Simulation summary

Calculations on rhombohedral Li2Zn2PAs [R3m, #160] with PET-OMat-S (machine-learned potential) yield an atomic volume of 16.8 A^3/atom.